Simulation summary

trigonal SrCaNCl in P-3m1 | LDA | CBM effective mass: 0.69 m_e
rhombohedral Be4Mg3Se2Te5 in R3m | AK13 | CBM effective mass: 0.44 m_e
tetragonal AgGa3As2Se2 in P-4m2 | r2SCAN | CBM effective mass: 0.06 m_e
trigonal Al6P2AsSb3 in P3m1 | vdW-DF3-opt2 (remark: doubtful: the gap is so narrow that the bands may be inverted) | CBM effective mass: 0.23 m_e
tetragonal RbCsMgBr2Cl2 in I4mm | PBEsol | CBM effective mass: 0.37 m_e
LuInW2O8 in P-3m1 | v2-sregTM (remark: doubtful) | CBM effective mass: 1.28 m_e
Sc2GaAl3P6 in P31m | r2SCAN-L | CBM effective mass: 1.28 m_e
hexagonal LiClF2 in P63/mmc | LDA | CBM effective mass: 0.89 m_e